In experiments on unstrained GeS2 (phase not stated), the band gap is 3.4 eV. Calculations on GeS2 [Ibam] (at the lattice parameters of SiS2) with HSE06+D3 yield a calculated E_gap of 3.24 eV.